{"compound": "boron monoarsenide (BAs)", "space_group": "F-43m", "system": "in hydrostatic tension", "method": "r²SCAN", "elastic modulus under equal triaxial loading (3B = 3 × bulk modulus) [GPa]": 419}